## AgGeSiP3 (010) surface (space group Cm, #8), slab thickness = 3.8 Å
r2SCAN+SOC results
CBM depth below vacuum: 4.41 eV

## SrRhO6At (space group P312, #149)
SCAN results
harmonic mean of the directional hole effective masses: 2.076 m0